Calculated properties

| Formula | Space group | Method | Remark | Alloy formation enthalpy from the P-3m1 parent compounds FrAg₃S₂ and FrAu₃S₂ [meV atom⁻¹] |
|---|---|---|---|---|
| Fr₂Ag₅AuS₄ | C2/m, monoclinic | r2SCAN | doubtful: the cell and its end members may not have kept one structure | -5.594 |